Calculated properties

a single Cu adatom at a close-packed step of Pt(100) by transition-state theory on RPBE with r2SCAN+rVV10's prefactor (remark: the same calculation in r2SCAN+rVV10 missed its lab check on barriers) -> per-path rate constant for hopping along the foot of the step at 25 °C 30000 s⁻¹, per-path rate constant for hopping along the foot of the step at 100 °C 1.4e+06 s⁻¹, per-path rate constant for hopping along the foot of the step at 250 °C 1.1e+08 s⁻¹, per-path rate constant for hopping along the foot of the step at 400 °C 1.2e+09 s⁻¹
one Zn adatom at the A step of Ir(111), the step with a square microfacet by transition-state theory on RPBE with r2SCAN+rVV10's prefactor (remark: the same calculation in r2SCAN+rVV10 missed its lab check on barriers) -> per-path rate constant for hopping along the foot of the step at 25 °C 6000 s⁻¹, per-path rate constant for hopping along the foot of the step at 100 °C 380000 s⁻¹, per-path rate constant for hopping along the foot of the step at 250 °C 4.2e+07 s⁻¹, per-path rate constant for hopping along the foot of the step at 400 °C 5.8e+08 s⁻¹
one Sn adatom at the A step of Ru(0001), the step with a square microfacet by transition-state theory on RPBE with PBEsol's prefactor (remark: the same calculation in r2SCAN+rVV10 missed its lab check on barriers) -> per-path rate constant for hopping along the foot of the step at 25 °C 93000 s⁻¹, per-path rate constant for hopping along the foot of the step at 100 °C 3e+06 s⁻¹, per-path rate constant for hopping along the foot of the step at 250 °C 1.5e+08 s⁻¹, per-path rate constant for hopping along the foot of the step at 400 °C 1.4e+09 s⁻¹
one Nb adatom at the A step of Os(0001), the step with a square microfacet by transition-state theory on PBEsol with r2SCAN+rVV10's prefactor (remark: the same calculation in r2SCAN+rVV10 missed its lab check on barriers) -> per-path rate constant for hopping along the foot of the step at 25 °C 2.1e-07 s⁻¹, per-path rate constant for hopping along the foot of the step at 100 °C 0.0016 s⁻¹, per-path rate constant for hopping along the foot of the step at 250 °C 44 s⁻¹, per-path rate constant for hopping along the foot of the step at 400 °C 12000 s⁻¹
one Zr adatom at the A step of Al(111), the step with a square microfacet by transition-state theory on RPBE with r2SCAN+rVV10's prefactor (remark: the same calculation in r2SCAN+rVV10 missed its lab check on barriers; the adatom is metastable, as it's lower once it enters or rearranges the surface) -> per-path rate constant for hopping along the foot of the step at 25 °C 1.5e+08 s⁻¹, per-path rate constant for hopping along the foot of the step at 100 °C 1.1e+09 s⁻¹, per-path rate constant for hopping along the foot of the step at 250 °C 1e+10 s⁻¹, per-path rate constant for hopping along the foot of the step at 400 °C 3.5e+10 s⁻¹
one Mg adatom at the A step of Co(0001), the step with a square microfacet by transition-state theory on RPBE (remark: the same calculation in r2SCAN+rVV10 missed its lab check on barriers; the program warned about an electronic state; only a scale, as the barrier is under 3 kT) -> per-path rate constant for hopping along the foot of the step at 250 °C 2.1e+11 s⁻¹, per-path rate constant for hopping along the foot of the step at 400 °C 3.8e+11 s⁻¹
one Pd adatom at the A step of Zn(0001), the step with a square microfacet by transition-state theory on PBEsol (remark: the same calculation in r2SCAN+rVV10 missed its lab check on barriers; the adatom is metastable, as it's lower once it enters or rearranges the surface; the prefactor is assumed, and may be tenfold off) -> per-path rate constant for hopping along the foot of the step at 25 °C 1.5e+09 s⁻¹, per-path rate constant for hopping along the foot of the step at 100 °C 1e+10 s⁻¹, per-path rate constant for hopping along the foot of the step at 250 °C 9.5e+10 s⁻¹, per-path rate constant for hopping along the foot of the step at 400 °C 3.5e+11 s⁻¹
single Pd atom adsorbed at a close-packed step of V(110) by transition-state theory on RPBE with PBEsol's prefactor (remark: the same calculation in r2SCAN+rVV10 missed its lab check on barriers; the program warned about an electronic state) -> per-path rate constant for hopping along the foot of the step at 25 °C 6.4e+06 s⁻¹, per-path rate constant for hopping along the foot of the step at 100 °C 8.1e+07 s⁻¹, per-path rate constant for hopping along the foot of the step at 250 °C 1.5e+09 s⁻¹, per-path rate constant for hopping along the foot of the step at 400 °C 7.3e+09 s⁻¹
a single In adatom at a B step (with a triangular microfacet) of Pd(111) by transition-state theory on PBEsol (remark: the same calculation in r2SCAN+rVV10 missed its lab check on barriers; the program warned about an electronic state) -> per-path rate constant for hopping along the foot of the step at 25 °C 1.1e+06 s⁻¹, per-path rate constant for hopping along the foot of the step at 100 °C 2e+07 s⁻¹, per-path rate constant for hopping along the foot of the step at 250 °C 5.2e+08 s⁻¹, per-path rate constant for hopping along the foot of the step at 400 °C 3.2e+09 s⁻¹
one In adatom at the A step of Cu(111), the step with a square microfacet by transition-state theory on r2SCAN+rVV10 (remark: this method missed its lab check on barriers; only a scale, as the barrier is under 3 kT) -> per-path rate constant for hopping along the foot of the step at 400 °C 1.2e+11 s⁻¹
single Pt adatom at a triangular-microfacet step edge (B step) on the (111) face of Rh by transition-state theory on PBEsol (remark: the same calculation in r2SCAN+rVV10 missed its lab check on barriers) -> per-path rate constant for hopping along the foot of the step at 25 °C 0.011 s⁻¹, per-path rate constant for hopping along the foot of the step at 100 °C 7.8 s⁻¹, per-path rate constant for hopping along the foot of the step at 250 °C 14000 s⁻¹, per-path rate constant for hopping along the foot of the step at 400 °C 850000 s⁻¹